KLaTi2O6 (P4/mmm) by DFT-r2SCAN -> mean electron effective mass 0.64 m_e